{"formula": "Co3Pt2Ni4", "case": "(100) thin film, about 11 Å thick (on the ordered crystal's own axes), with Fe for the outermost Ni", "xc": "HSE06", "net spin moment [μB/atom]": 1.3}
{"formula": "orthorhombic Li2RuSnO6", "sg": "Pnn2", "xc": "vdW-DF", "remark": "doubtful: the smearing may have much effect on the result", "net spin moment [μB/atom]": 0.2}
{"formula": "monoclinic Fe2Ir", "sg": "C2/m", "case": "(100) facet, 12.5 Å film", "xc": "r²SCAN", "net spin moment [μB/atom]": 2.3}
{"formula": "trigonal SrFeO6I", "sg": "P312", "case": "(11-20) facet, 7.8 Å film", "xc": "BLYP", "remark": "not the ground state", "net spin moment [μB/atom]": 0.4}
{"formula": "Cs2NaFeCl6 double perovskite", "sg": "Fm-3m", "case": "(110) surface, 14.5 Å film", "xc": "r²SCAN", "net spin moment [μB/atom]": 0.5}
{"formula": "hexagonal Hf6MnP2", "sg": "P-62m", "xc": "PBEsol", "net spin moment [μB/atom]": 0.1}
{"formula": "Nd2Cu2Cd", "sg": "Cmmm", "case": "(110) surface, 4.0 Å film", "xc": "PBEsol", "net spin moment [μB/atom]": 1.6}
{"formula": "cubic Mn8N", "sg": "Fm-3m", "xc": "PBEsol", "remark": "doubtful", "net spin moment [μB/atom]": 0.0}
{"formula": "orthorhombic dicalcium manganate", "sg": "Pbam", "case": "(010) facet, 9.2 Å film", "xc": "HSE06", "net spin moment [μB/atom]": 0.4}
{"formula": "Mn2Co3PtNi2", "sg": "Cmmm", "xc": "AM05", "net spin moment [μB/atom]": 1.5}
{"formula": "tetragonal FeCoNi3", "sg": "I4mm", "case": "(110) facet, 3.5 Å film", "xc": "r2SCAN+rVV10", "net spin moment [μB/atom]": 1.5}
{"formula": "cubic Ba2CaFeO6", "sg": "Fm-3m", "case": "(110) facet, 11.5 Å film", "xc": "HSE12s", "net spin moment [μB/atom]": 0.4}
{"formula": "tetragonal Fe2AlSi", "sg": "P4/mmm", "case": "(110) facet, 7.9 Å film", "xc": "r²SCAN", "net spin moment [μB/atom]": 0.5}
{"formula": "monoclinic Ti7PtAg4", "sg": "C2/m", "xc": "LDA", "remark": "doubtful", "net spin moment [μB/atom]": 0.2}
{"formula": "CoV", "sg": "P63/mmc", "case": "(10-10) surface, 8.1 Å film", "xc": "PBEsol", "net spin moment [μB/atom]": 0.3}
{"formula": "Mn3Fe2Co2", "sg": "R-3m", "case": "(11-20) surface, 3.6 Å film", "xc": "HSE06", "net spin moment [μB/atom]": 3.1}
{"formula": "Tl2RuCl2Br4", "sg": "C2/m", "case": "(110) surface, 5.7 Å film", "xc": "PBEsol", "net spin moment [μB/atom]": 0.2}
{"formula": "MnNi2Cu", "sg": "I4/mmm", "xc": "HSE06", "net spin moment [μB/atom]": 1.2}
{"formula": "rhombohedral Pd2NiAu", "sg": "R-3m", "case": "(10-10) facet, 5.6 Å film", "xc": "PBEsol", "net spin moment [μB/atom]": 0.4}
{"formula": "orthorhombic copper metagermanate", "sg": "Pmma", "case": "2D slab, 2 layers", "xc": "r2SCAN+D3(BJ)", "remark": "not the ground state", "net spin moment [μB/atom]": 0.2}
{"formula": "V2MnBr6", "sg": "C2/m", "case": "sheet, 1 layer", "xc": "PBEsol+SOC", "remark": "not the ground state", "net spin moment [μB/atom]": 1.2}
{"formula": "monoclinic MnAu8Cu2", "sg": "C2/m", "xc": "r²SCAN", "net spin moment [μB/atom]": 0.4}
{"formula": "Ti2Cr2C3", "sg": "C2/m", "case": "(001) surface, 9.6 Å film", "xc": "r²SCAN", "remark": "doubtful: the cells may be in different spin or electronic states, so their differences needn't come from the stated change", "net spin moment [μB/atom]": 0.3}
{"formula": "CdI2-type cobalt dibromide", "case": "2D slab, 1 layer", "xc": "r2SCAN+rVV10", "net spin moment [μB/atom]": 1.0}